{"formula": "LiH5C3O4", "sg": "P2_1/c", "xc": "rev-vdW-DF2", "density [g/cm³]": 1.65, "energy above competing phases [meV/atom]": 131}
{"formula": "MnSn15Te16", "sg": "Im-3m", "xc": "r2SCAN+rVV10", "largest atomic moment [μB]": 4.52, "magnetisation [T]": 0.00, "lead of parallel spins over the best other order [meV per magnetic atom]": -5}
{"formula": "V16CuGa7C8", "sg": "P-6m2", "case": "treated as non-magnetic", "xc": "r²SCAN", "calculated band gap [eV]": 0.00}
{"formula": "ZnZrNb2O8", "sg": "C2/c", "xc": "r2SCAN+rVV10", "bulk modulus [GPa]": 153}
{"formula": "RbPt5Ge2", "sg": "P4/mmm", "xc": "r²SCAN", "volume [Å³/atom]": 21.5}
{"formula": "RhTe7Se32", "sg": "P1", "case": "(1-10)-oriented surface", "xc": "r2SCAN+rVV10", "remark": "perhaps lowered by a distortion", "surface energy [J/m2]": 0.22}
{"formula": "Co5Ga", "sg": "C2/m", "xc": "r²SCAN", "largest atomic moment [μB]": 1.86, "magnetisation [T]": 1.46, "size of the spin polarisation at Fermi level [%]": 58, "lead of parallel spins over the best other order [meV per magnetic atom]": 61}
{"formula": "Ti2AsTe2", "sg": "R-3m", "xc": "r2SCAN+D4", "volume [Å³/atom]": 23.3}
{"formula": "Heusler Ni2MnGe", "xc": "r²SCAN", "shear modulus [GPa]": 36, "Young's modulus [GPa]": 101}
{"formula": "Y11TcF36", "sg": "P1", "xc": "r²SCAN", "formation energy [eV/atom]": -4.25}
{"formula": "MnCu4In", "sg": "P6_3mc", "xc": "r²SCAN", "shear modulus [GPa]": 47, "Young's modulus [GPa]": 126}
{"formula": "CdZn2Se3", "sg": "Cc", "xc": "HISS", "calculated band gap by HISS [eV]": 2.49, "calculated excess of the least direct gap over the band gap by HISS [eV]": 0.00}
{"formula": "Bi2SnTe4", "sg": "R-3m", "xc": "r2SCAN+rVV10", "density [g/cm³]": 7.29, "energy above competing phases [meV/atom]": 0, "cohesive energy [eV/atom]": 2.93, "measured": "density 7.49 g/cm³ (trigonal, calculated from lattice parameters)"}
{"formula": "Sr3Cu4Ge4", "sg": "Immm", "case": "(114)-oriented surface", "xc": "r2SCAN+rVV10", "work function [eV]": 3.53}
{"formula": "Hf3CN2", "sg": "Immm", "case": "(010)-oriented surface", "xc": "the study of adsorption in HSE06 (starting from r2SCAN's structures)", "adsorption energy of H by HSE06 [eV]": -0.31, "adsorption energy of N by HSE06 [eV]": 0.03, "adsorption energy of H less that of N by HSE06 [eV]": -0.34}
{"formula": "sulvanite Cu3NbS4", "xc": "r²SCAN", "shear modulus [GPa]": 28, "Young's modulus [GPa]": 68}